First-principles data

compound, symmetry, functional, first-neighbor distance r(Ta–Te) [Å]
Ta2Te3, P21/m, r2SCAN+rVV10, 2.74